First-principles data

At the HSE06 level, a Si3≡C• dangling bond near the SiO2/4H-SiC polar-face interfaces, model 3 (0.7 Å into the 4H-SiC from interface 2, the C face, (000-1), of 4H-SiC against SiO2, total charge +1, reaction: C-H → bare C + H in a nearby bond) (remark: one path at one site in one model; the bonds that change differ from those named; the products have a lower arrangement; this method missed its lab check) shows an energy of the final state relative to the neutral passivated site alone and a hole at the valence edge of 4H-SiC of 2.45 eV.